Computed values

* Pd5Cu5B2 in F-43m: r²SCAN interband imaginary permittivity ε″ at 0.5 eV 107, interband imaginary permittivity ε″ at 0.75 eV 39, interband imaginary permittivity ε″ at 1 eV 43, interband imaginary permittivity ε″ at 1.25 eV 38, interband imaginary permittivity ε″ at 1.5 eV 36, interband imaginary permittivity ε″ at 2 eV 20
* orthorhombic Sc2ZrN in Immm, no. 71: r²SCAN interband imaginary permittivity ε″ at 3 eV 6.1, interband imaginary permittivity ε″ at 5 eV 6.6